First-principles data

Al1 Mg1 O4 Sc1 (R3m)
functional: rVV10
remark: doubtful: it includes the strain energy of another functional's geometry
enthalpy of formation: -3.33 eV per atom

Au2 K3 P2 Rb1 (Pm)
functional: SevenNet-l3i5 (machine-learned potential)
enthalpy of formation: -0.51 eV per atom